Sc₂Rh (I4/mmm, #139) | DFT (r2SCAN) | formation energy -0.67 eV/atom
Ag₄Cd₂Al₃ (Amm2, #38) | DFT (r2SCAN) | formation energy 0.04 eV/atom
SrNb2Se4 (Pbcm) | r2SCAN+rVV10 | formation energy -1.40 eV/atom
ZrTaC2 (R-3m) | DFT (r2SCAN) | formation energy -0.87 eV/atom
B2Te3O12 (R-3m) | hybrid DFT (HSE06) | formation energy -1.18 eV/atom
Hf₄Ge₂Si₄SbTe (Amm2, #38) | DFT (r2SCAN) | formation energy -0.56 eV/atom
Ni3MoO6 (R3) | r2SCAN+U | formation energy -1.47 eV/atom
Ba2TeCl2 (I4/mmm) | r2SCAN+rVV10 | formation energy -2.53 eV/atom
Bi₁₁MnO₁₁(SO₃)₆F (P1, #1) | DFT (r2SCAN) | formation energy -1.38 eV/atom
TeO₃ (Fd-3m, #227) | hybrid DFT (HSE06) | formation energy -0.78 eV/atom; vs observed: TeO3 (R-3c): formation enthalpy -83.6 kcal/mol
CuNb2F14 (C2) | r2SCAN+rVV10 | formation energy -2.70 eV/atom
Y₂W₃O₁₂ (C2/c, #15) | r2SCAN+U | formation energy -2.81 eV/atom; vs observed: Y2W3O12 (Pbcn): formation enthalpy -4740 kJ/mol
MgTa₆Se₃ (I4/mmm, #139) | r2SCAN+rVV10 | formation energy -0.50 eV/atom
cubic Dy₂O₃ | DFT (LDA) | formation energy -3.93 eV/atom; vs observed: formation enthalpy -1863.1 kJ/mol (298 K)
Ti₅V₄C₆ (C2/m, #12), NM calculation | DFT (r2SCAN) | formation energy -0.78 eV/atom
CaY₄N₄ (P2/m, #10) | DFT (r2SCAN) | formation energy -1.62 eV/atom
Al2GeO5 (Cc) | DFT (r2SCAN) | formation energy -2.74 eV/atom
ErTa₇O₁₉ (P-6c2, #188) | DFT (r2SCAN) | formation energy -3.20 eV/atom
CaPt (Pnma, #62) | DFT (r2SCAN) | formation energy -0.94 eV/atom
Ag₂WTe₄ (I-42m, #121) | DFT (r2SCAN) | formation energy -0.02 eV/atom
BAs (P6₃mc, #186) | r2SCAN+rVV10 | formation energy -0.12 eV/atom
Ni₂PtCu₂Al₅ (P3m1, #156) | DFT (r2SCAN) | formation energy -0.55 eV/atom
TiV₂O₄ (Cmmm, #65) | DFT (r2SCAN) | formation energy -2.72 eV/atom
BaPd4Al2Si2 (P4/mmm) | DFT (r2SCAN) | formation energy -0.78 eV/atom